Computed values

Task: estimate the r²SCAN+rVV10 result for monoclinic C13H24OS2 (P21, monoclinic).
Answer: elastic constant (C11) 14.6 GPa, elastic constant (C12) 8.5 GPa, elastic constant (C13) 8.7 GPa, elastic constant (C22) 19.3 GPa, elastic constant (C23) 7.9 GPa and elastic constant (C33) 20.5 GPa

Task: estimate the r²SCAN result for ThIr (Cmcm).
Answer: elastic constant (C44) 41.5 GPa, elastic constant (C55) 41.0 GPa and elastic constant (C66) 2.4 GPa

Q: What does r²SCAN give for tetragonal Y4SiS3 (I4/mmm, tetragonal)?
A: The elastic constant (C11) is 217 GPa, the elastic constant (C12) is 26.7 GPa, the elastic constant (C13) is 26.3 GPa, the elastic constant (C33) is 206 GPa, the elastic constant (C44) is 42.7 GPa and the elastic constant (C66) is 44.8 GPa.

Task: estimate the r²SCAN result for LaMgZnGe2 (I-4m2).
Answer: elastic constant (C11) 137 GPa, elastic constant (C12) 39.2 GPa, elastic constant (C13) 45.9 GPa, elastic constant (C33) 105 GPa, elastic constant (C44) 28.9 GPa and elastic constant (C66) 46.7 GPa

Task: estimate the r²SCAN result for orthorhombic LaY2RhPd2Sn3 (Amm2, orthorhombic).
Answer: elastic constant (C11) 131 GPa, elastic constant (C12) 86.2 GPa, elastic constant (C13) 84.9 GPa, elastic constant (C22) 154 GPa, elastic constant (C23) 61.3 GPa and elastic constant (C33) 162 GPa

Task: estimate the r²SCAN+rVV10 result for U(C2O4)2·2H2O (C2/c).
Answer: elastic constant (C46) 4.0 GPa

Task: estimate the r²SCAN+rVV10 result for monoclinic AuScSnTe3 (P21/m, monoclinic).
Answer: elastic constant (C11) 67.3 GPa, elastic constant (C12) 16.9 GPa, elastic constant (C13) 19.3 GPa, elastic constant (C22) 69.5 GPa, elastic constant (C23) 20.1 GPa and elastic constant (C33) 59.0 GPa

Q: What does r²SCAN give for tetragonal SrCaZn (P4/nmm, tetragonal)?
A: The elastic constant (C11) is 45.5 GPa, the elastic constant (C12) is 10.5 GPa, the elastic constant (C13) is 12.9 GPa, the elastic constant (C33) is 37.0 GPa, the elastic constant (C44) is 11.9 GPa and the elastic constant (C66) is 17.6 GPa.

Task: estimate the r²SCAN+rVV10 result for orthorhombic Cs2Pt3US6 (Fmmm, orthorhombic).
Answer: elastic constant (C11) 77.0 GPa, elastic constant (C12) 17.1 GPa, elastic constant (C13) 39.2 GPa, elastic constant (C22) 37.2 GPa, elastic constant (C23) 19.0 GPa and elastic constant (C33) 78.6 GPa

Q: What does r²SCAN give for orthorhombic SrPd (Pnma, orthorhombic)?
A: The elastic constant (C11) is 65.1 GPa, the elastic constant (C12) is 33.1 GPa, the elastic constant (C13) is 26.5 GPa, the elastic constant (C22) is 65.8 GPa, the elastic constant (C23) is 38.4 GPa and the elastic constant (C33) is 66.2 GPa.

Q: What does r²SCAN give for Zr8C4N3 (C2/m)?
A: The elastic constant (C11) is 429 GPa, the elastic constant (C12) is 117 GPa, the elastic constant (C13) is 119 GPa, the elastic constant (C22) is 423 GPa, the elastic constant (C23) is 120 GPa and the elastic constant (C33) is 426 GPa.

Q: What does r²SCAN give for orthorhombic NbFeAs (Pnma, orthorhombic)?
A: The elastic constant (C44) is 90.7 GPa, the elastic constant (C55) is 62.4 GPa and the elastic constant (C66) is 131 GPa.

Task: estimate the r²SCAN result for tetragonal CaNiGa3Ge (I4mm, tetragonal).
Answer: elastic constant (C11) 150 GPa, elastic constant (C12) 26.5 GPa, elastic constant (C13) 54.2 GPa, elastic constant (C33) 135 GPa, elastic constant (C44) 40.8 GPa and elastic constant (C66) 39.6 GPa

Task: estimate the r²SCAN result for orthorhombic GdNiIn2 (Cmcm, orthorhombic).
Answer: elastic constant (C44) 47.5 GPa, elastic constant (C55) 77.0 GPa and elastic constant (C66) 34.5 GPa

Task: estimate the r²SCAN result for orthorhombic Y3WB7 (Cmcm, orthorhombic).
Answer: elastic constant (C44) 168 GPa, elastic constant (C55) 192 GPa and elastic constant (C66) 164 GPa

Q: What does r²SCAN give for hexagonal CaPd3Ge2 (P6/mmm, hexagonal)?
A: The elastic constant (C11) is 158 GPa, the elastic constant (C12) is 79.0 GPa, the elastic constant (C13) is 90.5 GPa, the elastic constant (C33) is 245 GPa and the elastic constant (C44) is 48.2 GPa.